Calculated properties

platinum(II,IV) oxide (Pm-3n, No. 223) by RPBE//rev-vdW-DF2 (remark: not checked against measurements; open d shells are described poorly without a U) -> ΔHf(298 K) from Pt(s) and O2(g, 1 bar), harmonic approximation -0.280 eV/atom
Nb-Zn compound Nb6Zn7 (R-3m, No. 166) by optB88-vdW//rev-vdW-DF2 (remark: not checked against measurements) -> harmonic formation enthalpy at 298 K -0.125 eV/atom
palladium silicide (Pd9Si2) (Pnma, No. 62) by r2SCAN+rVV10//rev-vdW-DF2 (remark: counts from a falsely ferromagnetic state of an element) -> harmonic formation enthalpy at 298 K -0.453 eV/atom
tantalum phosphide (Ta3P) (P4_2/nbc, No. 133) by optB88-vdW//rev-vdW-DF2 (remark: not checked against measurements) -> harmonic formation enthalpy at 298 K relative to solid Ta and black P -0.558 eV/atom
rutile-type vanadium(II) fluoride by optB88-vdW//rev-vdW-DF2 (remark: not checked against measurements; has imaginary modes; open d shells are described poorly without a U) -> ΔHf(298 K) from V(s) and F2(g, 1 bar), harmonic approximation -2.673 eV/atom
Hf-Al compound Hf2Al3 (Fdd2, No. 43) by r2SCAN+rVV10//rev-vdW-DF2 -> harmonic formation enthalpy at 298 K -0.480 eV/atom
molybdenum(VI) dichloride dioxide (Cc, No. 9) by r2SCAN+rVV10//rev-vdW-DF2 (remark: not checked against measurements; has imaginary modes) -> harmonic enthalpy of formation at 298 K from solid Mo, O2 gas at 1 bar and Cl2 gas at 1 bar -1.642 eV/atom
FeB-type titanium monoboride by rev-vdW-DF2 (remark: not checked against measurements) -> harmonic formation enthalpy at 298 K -0.864 eV/atom
Sc3P (Pnma) by optB88-vdW//rev-vdW-DF2 (remark: not checked against measurements) -> harmonic formation enthalpy at 298 K relative to solid Sc and black P -0.851 eV/atom
VCl4 (P21/c) by optB88-vdW//rev-vdW-DF2 (remark: not checked against measurements; open d shells are described poorly without a U) -> ΔHf(298 K) from V(s) and Cl2(g, 1 bar), harmonic approximation -1.364 eV/atom
nickel phosphide (Ni12P5) (I4/m, No. 87) by RPBE//rev-vdW-DF2 (remark: not checked against measurements; has imaginary modes) -> harmonic formation enthalpy at 298 K relative to solid Ni and black P -0.461 eV/atom
fluorite-type cobalt disilicide (Fm-3m, No. 225) by rev-vdW-DF2 -> harmonic formation enthalpy at 298 K -0.443 eV/atom